Simulation summary

When a free-standing (111) film of 10 cation layers cut from polar orthorhombic (Pca21) Hf0.5Zr0.5O2 (polar axis c, Hf and Zr in alternate planes, with 1 × (OH⁻ added on the positive face and H⁺ added on the negative face) per 45 Å² cell) is calculated with r²SCAN+rVV10 (remark: not checked against measurements), the cation interlayer distance d_1,2, counted from the positive polar face is 2.960 Å, the cation interlayer distance d_2,3, counted from the positive polar face is 2.942 Å, the cation interlayer distance d_3,4, counted from the positive polar face is 2.947 Å, the cation interlayer distance d_4,5, counted from the positive polar face is 2.948 Å, the cation interlayer distance d_5,6, counted from the positive polar face is 2.947 Å and the cation interlayer distance d_6,7, counted from the positive polar face is 2.948 Å.